hafnium(IV) oxide (HfO₂) in Pca2₁, #29, substitutional yttrium on the hafnium site next to the hydrogen interstitial, charge -1, spin 1/2, about C1 symmetry, nucleus: Hf with 7 O at 2.03 to 2.26 Å, 4.35 Å from the atom with the most spin by r2SCAN on HSE06 geometries (remark: this charge is never the stable one; the electron may be partly the host's own; the isotropic part lacks core polarization) -> isotropic ¹⁷⁷Hf hyperfine coupling a 18.4 MHz, axial ¹⁷⁷Hf hyperfine coupling b (A∥ = a + 2b) 0.86 MHz